Calculated properties

Crystal  Space group  Case  Theory  Remark  Average electron effective mass [mₑ]
GaAlHgS4  I-4  1 + 1 superlattice  r2SCAN+D3(BJ)  -  0.24
Ca2Sr2As2O  I4/mmm  1 + 1 superlattice  mBJ  -  0.39
ordered Sn0.5Ge0.5S0.5Te0.5  Pmc2_1  -  rev-vdW-DF2  doubtful: the gap is so narrow that the bands may be inverted  0.35
Zn4Se2TeS  Pm  1 + 1 superlattice  WC  -  0.11